Calculated properties

compound, space group, case, theory, remark, result
B2 PdAl, #221, +3.38% shear deformation between [110] and [001], r2SCAN meta-GGA, -, average DOS within approximately ±0.2 eV of the Fermi level 0.298 states/eV per atom; average electron speed at the Fermi level 10.96 10⁵ m/s; strain energy per atom 4.841 meV/atom; shearing stress (τ) 3.292 GPa
YScCu2Ga2, #164, at p = 6 GPa, HSE06 hybrid DFT, -, average DOS within approximately ±0.2 eV of the Fermi level 0.315 states/eV per atom
Ti2Al, #189, -, r2SCAN meta-GGA, -, average DOS within approximately ±0.2 eV of the Fermi level 0.583 states/eV per atom
ZrReSe3Te, #156, at p = 4 GPa, optB88-vdW, -, average DOS within approximately ±0.2 eV of the Fermi level 0.709 states/eV per atom
BaAu2BAs, #107, -, HSE06 hybrid DFT, -, average DOS within approximately ±0.2 eV of the Fermi level 0.269 states/eV per atom
AuAg3, P-6m2, -, r2SCAN meta-GGA, -, "average DOS within approximately ±0.2 eV of the Fermi level 0.277 states/eV per atom; average electron speed at the Fermi level 13.22 10⁵ m/s; Drude ħω_p (rms average over x, y and z) 8.781 eV; basal-plane Drude plasma energy ħω_p 9.158 eV; Drude ħω_p (c-axis component) 7.974 eV; directionally averaged resistivity–mean free path product 8.909 10⁻¹⁶ Ω m²"
HfZrZn2, #123, -, HISS, -, average DOS within approximately ±0.2 eV of the Fermi level 0.209 states/eV per atom; average electron speed at the Fermi level 4.122 10⁵ m/s; modulus of rigidity (Hill average) 62.47 GPa; polycrystalline Young's modulus (Hill) 159.5 GPa; VRH Poisson's ratio 0.277; v_L (polycrystal) 4.700 km/s
TaNi2Ag, P4/mmm, -, HSE06 hybrid DFT, -, average DOS within approximately ±0.2 eV of the Fermi level 0.574 states/eV per atom; average electron speed at the Fermi level 3.508 10⁵ m/s
BaIr2Co, #160, -, DFT (PBEsol), -, average DOS within approximately ±0.2 eV of the Fermi level 0.907 states/eV per atom; average electron speed at the Fermi level 2.691 10⁵ m/s; spin polarization near E_F -9.47 %; modulus of rigidity (Hill average) 43.17 GPa; polycrystalline Young's modulus (Hill) 113.9 GPa; elastic stiffness constant C11 290.7 GPa
NbTa2MoB4, #38, -, MS-PBEl, -, average DOS within approximately ±0.2 eV of the Fermi level 0.300 states/eV per atom
alpha-ThSi2-type LaGe2, #141, [001] axis strained uniaxially by +1.5%, DFT-LDA, doubtful, average DOS within approximately ±0.2 eV of the Fermi level 0.388 states/eV per atom
ZrCu2Ni2Ga, #44, (001)-plane biaxial strain: -0.5%, vdW-DF, -, average DOS within approximately ±0.2 eV of the Fermi level 0.720 states/eV per atom